Calculated properties

At the PBEsol ΔSCF on r2SCAN+rVV10 geometries level, an O atom (bonded to H and C, and to Ru of the surface; donating an H bond to O) of intact adsorbed tBuOH on Ru(0001), with a quarter layer of O in hcp hollows (2×2) (coverage 0.99 per nm²) (remark: its lab check passed, but had no case like this) shows an EB(O 1s) (EF = 0, calibrated to one experimental line) of 532.56 eV.
According to HSE, a vacancy of Mo beside a vacancy of S in free-standing monolayer 2H-MoS2 (remark: such sites, shapes and spins missed their lab check) has a total spin moment, charge state +1 of 1 Bohr magnetons and a total spin moment, charge state -1 of 1 Bohr magnetons.
According to r²SCAN, an ordered alloy with Sn substituting for 1 of 16 Si atoms in Si [Fd-3m, No. 227] (neutral Si15Sn cell of symmetry F-43m, in tension along [111], other stresses relaxed) has a volumetric strain at a tensile strain of 15% of 11.3 %, a volumetric strain at a tensile strain of 17.5% of 13.3 %, a volumetric strain at a tensile strain of 20% of 15.3 % and a volumetric strain at a tensile strain of 22.5% of 17.4 %.
According to r2SCAN+rVV10, Mn2 cluster adsorbed on the clean (-111) surface of monoclinic HfO2 (lowest form found, unreacted with the surface) (remark: this method missed its lab check) has a binding energy per atom relative to free atoms (positive = bound) of 1.82 eV.